DFT results

[r2SCAN on HSE06 geometries] wurtzite AlN (P6_3mc), Zr_Al center, charge 0, spin 1/2, about Cs symmetry, nucleus: Al with 4 N at 1.85 to 1.90 Å, 3.2 Å from the atom with the most spin, mean of 2 alike (remark: the sign means little, as η is near 1): ²⁷Al quadrupolar coupling constant = 2.23 MHz